Calculated properties

AlN, hafnium-oxygen pair (HfAl–ON), charge +1, spin 1/2, about C1 symmetry, nucleus: N with 4 Al at 1.88 to 1.90 Å, 3.61 Å from the atom with the most spin by DD-PBE0 on HSE06 geometries → isotropic ¹⁴N hyperfine coupling a 25.3 MHz, axial ¹⁴N hyperfine coupling b (A∥ = a + 2b) 2.07 MHz, net spin on the atom (in its Voronoi cell) 0.057 electrons